First-principles data

We ran r²SCAN on LaCO (C2/m) and found that its percentage change in lattice constant a for a volume change of 1% is 0.14, its axial strain εb (%) at a volume strain of 1% is 0.35 and its axial strain εc (%) at a volume strain of 1% is 0.46.

We ran r2SCAN+rVV10 on SrSnSe2 (Cm) and found that its percentage change in lattice constant a for a volume change of 1% is 0.36, its axial strain εb (%) at a volume strain of 1% is 0.28 and its axial strain εc (%) at a volume strain of 1% is 0.36.

We ran r2SCAN+rVV10 on alpha-Cs2CdI4 (P21/m) and found that its percentage change in lattice constant a for a volume change of 1% is 0.49, its axial strain εb (%) at a volume strain of 1% is 0.34 and its axial strain εc (%) at a volume strain of 1% is 0.30.

When Ba2ZnS3 (No. 62) is calculated with r2SCAN+rVV10, the percentage change in lattice constant a for a volume change of 1% is 0.33, the axial strain εb (%) at a volume strain of 1% is 0.38 and the axial strain εc (%) at a volume strain of 1% is 0.28.

We ran r²SCAN on ThIr5 (P6/mmm) and found that its percentage change in lattice constant a for a volume change of 1% is 0.36 and its axial strain εc (%) at a volume strain of 1% is 0.27.

We ran r²SCAN on V5Se4 (C2/m) and found that its percentage change in lattice constant a for a volume change of 1% is 0.39, its axial strain εb (%) at a volume strain of 1% is 0.25 and its axial strain εc (%) at a volume strain of 1% is 0.47.

When PdF3 (No. 167) is calculated with r²SCAN (remark: In frozen waves, with the same functional and other k-points, the mode nearest to the one at 531i cm⁻¹ lies at 493i, so that frequency is doubtful; In frozen waves, with the same functional and other k-points, the mode nearest to the one at 197i cm⁻¹ lies at 111i, so that frequency is doubtful), the percentage change in lattice constant a for a volume change of 1% is 0.54 and the axial strain εc (%) at a volume strain of 1% is -0.08.

When cotunnite-type PbBr2 is calculated with r2SCAN+rVV10, the percentage change in lattice constant a for a volume change of 1% is 0.42, the axial strain εb (%) at a volume strain of 1% is 0.13 and the axial strain εc (%) at a volume strain of 1% is 0.44.